First-principles data

When Cl2 Cs2 F2 Pd1 (Cmmm) is calculated with r2SCAN+rVV10, the crystallographic density Dx is 4.21 g/cm³, the decomposition energy (negative if stable) is 2 meV atom⁻¹ and the atomisation energy per atom is 3.54 eV per atom.
We ran r²SCAN on Ge6 Nb5 Ti5 (P-6) and found that its crystallographic density Dx is 7.18 g/cm³, its decomposition energy (negative if stable) is 41 meV atom⁻¹, its atomisation energy per atom is 5.54 eV per atom and its N(EF) is 0.68 per eV per atom.
We ran r²SCAN on Cu1 Re2 S4 Ta1 (P-1) and found that its crystallographic density Dx is 9.00 g/cm³, its decomposition energy (negative if stable) is 65 meV atom⁻¹ and its atomisation energy per atom is 5.51 eV per atom.
When Ba2 C6 Th1 (C2/m) is calculated with r2SCAN+rVV10, the crystallographic density Dx is 5.51 g/cm³, the decomposition energy (negative if stable) is 93 meV atom⁻¹, the atomisation energy per atom is 6.47 eV per atom and the N(EF) is 0.21 per eV per atom.
We ran r2SCAN+rVV10 on Lu2 Te3 (Fddd) and found that its crystallographic density Dx is 7.49 g/cm³ and its atomisation energy per atom is 4.89 eV per atom. Experiment gives it a density of 7.8 g/cm³.
When NaBiO3 (R3c) is calculated with r2SCAN+U, the crystallographic density Dx is 7.06 g/cm³. Experimentally, NaBiO3 (R-3) has a density of 6.5 g/cm³ (given as relative density).
When La2 Ru1 (I4/mcm) is calculated with PBE, the crystallographic density Dx is 7.52 g/cm³, the decomposition energy (negative if stable) is 86 meV atom⁻¹, the atomisation energy per atom is 5.24 eV per atom and the N(EF) is 1.26 per eV per atom.
We ran r2SCAN+rVV10 on Ca1 Cl3 Tl1 (Cmcm) and found that its crystallographic density Dx is 4.22 g/cm³, its decomposition energy (negative if stable) is -19 meV atom⁻¹ and its atomisation energy per atom is 3.89 eV per atom. Experiment gives Ca1 Cl3 Tl1 (phase not stated) a density of 3.77 g/cm³.
We ran r²SCAN on rhombohedral NdOF (R-3m) and found that its crystallographic density Dx is 6.65 g/cm³ and its decomposition energy (negative if stable) is -55 meV atom⁻¹. When NdOF (phase not stated) is measured, the density is 6.69 g/cm³.
When Cu1 Ge1 La1 (P63/mmc) is calculated with r²SCAN, the crystallographic density Dx is 6.91 g/cm³, the decomposition energy (negative if stable) is -58 meV atom⁻¹, the atomisation energy per atom is 4.65 eV per atom and the N(EF) is 0.19 per eV per atom.
We ran r²SCAN on B2 N3 Ni2 Y3 (I4/mmm) and found that its crystallographic density Dx is 6.18 g/cm³, its decomposition energy (negative if stable) is -4 meV atom⁻¹, its atomisation energy per atom is 6.21 eV per atom and its N(EF) is 0.26 per eV per atom.
When Al3 Ni4 Si5 (R3m) is calculated with r²SCAN, the crystallographic density Dx is 4.69 g/cm³, the decomposition energy (negative if stable) is 7 meV atom⁻¹, the atomisation energy per atom is 4.90 eV per atom and the N(EF) is 0.24 per eV per atom.
We ran r²SCAN on Ca1 La2 O6 Ti1 (P21/c) and found that its crystallographic density Dx is 5.65 g/cm³, its decomposition energy (negative if stable) is 6 meV atom⁻¹ and its atomisation energy per atom is 6.75 eV per atom.
We ran PBE on LaBe2Si2 (I4/mmm) and found that its crystallographic density Dx is 4.42 g/cm³, its decomposition energy (negative if stable) is 38 meV atom⁻¹, its atomisation energy per atom is 4.52 eV per atom and its N(EF) is 0.41 per eV per atom.
When Ba1 Be4 O5 (C2/m) is calculated with r²SCAN, the crystallographic density Dx is 4.51 g/cm³ and the atomisation energy per atom is 5.97 eV per atom.
We ran r²SCAN on spinel MgIn2O4 (Fd-3m) and found that its crystallographic density Dx is 5.90 g/cm³, its decomposition energy (negative if stable) is 39 meV atom⁻¹ and its atomisation energy per atom is 4.69 eV per atom.
We ran r2SCAN+rVV10 on B2 C2 Ce1 (P4/mbm) and found that its crystallographic density Dx is 5.66 g/cm³, its decomposition energy (negative if stable) is -37 meV atom⁻¹, its atomisation energy per atom is 6.99 eV per atom and its N(EF) is 0.50 per eV per atom.
When Pt2Ga2Ge (P63/mmc) is calculated with r²SCAN, the crystallographic density Dx is 11.63 g/cm³, the atomisation energy per atom is 4.75 eV per atom and the N(EF) is 0.237 per eV per atom.
When Te2 Tl1 Zr1 (R3m) is calculated with r2SCAN+rVV10, the crystallographic density Dx is 7.58 g/cm³, the decomposition energy (negative if stable) is 6 meV atom⁻¹, the atomisation energy per atom is 4.14 eV per atom and the N(EF) is 0.65 per eV per atom.
We ran r2SCAN+rVV10 on K2 O3 Zr1 (C2/m) and found that its crystallographic density Dx is 3.95 g/cm³, its decomposition energy (negative if stable) is 6 meV atom⁻¹ and its atomisation energy per atom is 5.47 eV per atom. Experiment gives K2 O3 Zr1 (Pnma) a density of 3.3 g/cm³ (single crystal, X-ray density, X-ray diffraction).
When Cl6 Er1 Mg1 Na1 (C2) is calculated with r2SCAN+rVV10, the crystallographic density Dx is 3.19 g/cm³.
When Cs2 Hf1 I6 (P-3m1) is calculated with r2SCAN+rVV10, the crystallographic density Dx is 5.18 g/cm³, the decomposition energy (negative if stable) is 21 meV atom⁻¹ and the atomisation energy per atom is 3.31 eV per atom.
We ran r²SCAN on As1 La1 Zr1 (I4/mmm) and found that its crystallographic density Dx is 6.77 g/cm³, its decomposition energy (negative if stable) is 93 meV atom⁻¹, its atomisation energy per atom is 5.30 eV per atom and its N(EF) is 0.55 per eV per atom.
We ran r²SCAN on BaNiSn (Pnma) and found that its crystallographic density Dx is 6.95 g/cm³, its decomposition energy (negative if stable) is 233 meV atom⁻¹, its atomisation energy per atom is 3.65 eV per atom and its N(EF) is 0.51 per eV per atom.
We ran rev-vdW-DF2 on Br2 Cd1 F2 K2 (I4/mmm) and found that its crystallographic density Dx is 3.87 g/cm³ and its decomposition energy (negative if stable) is -15 meV atom⁻¹.
When Ba1 Ni1 Si1 (Pnma) is calculated with r²SCAN, the crystallographic density Dx is 5.03 g/cm³, the decomposition energy (negative if stable) is 6 meV atom⁻¹, the atomisation energy per atom is 4.31 eV per atom and the N(EF) is 0.64 per eV per atom.
When Bi1 Ga1 S3 (Ama2) is calculated with optB86b-vdW, the crystallographic density Dx is 4.85 g/cm³ and the decomposition energy (negative if stable) is 39 meV atom⁻¹.
We ran r²SCAN on Ga1 Li1 O4 Zn2 (Cmc21) and found that its crystallographic density Dx is 5.02 g/cm³, its decomposition energy (negative if stable) is 4 meV atom⁻¹ and its atomisation energy per atom is 4.26 eV per atom.
When B2 Ir3 (I4/mmm) is calculated with LDA, the crystallographic density Dx is 18.08 g/cm³ and the N(EF) is 0.75 per eV per atom.
We ran r²SCAN on Al2 O7 Rh2 Zn1 (P-1) and found that its crystallographic density Dx is 5.88 g/cm³, its decomposition energy (negative if stable) is 104 meV atom⁻¹ and its atomisation energy per atom is 5.24 eV per atom.
When Ga7 V3 Zn2 (P4/mmm) is calculated with r²SCAN, the crystallographic density Dx is 7.52 g/cm³, the decomposition energy (negative if stable) is 45 meV atom⁻¹, the atomisation energy per atom is 3.25 eV per atom and the N(EF) is 0.27 per eV per atom.
When Ca1 I1 O2 Sb1 (P21/m) is calculated with r²SCAN, the crystallographic density Dx is 4.79 g/cm³, the decomposition energy (negative if stable) is 14 meV atom⁻¹ and the atomisation energy per atom is 4.32 eV per atom.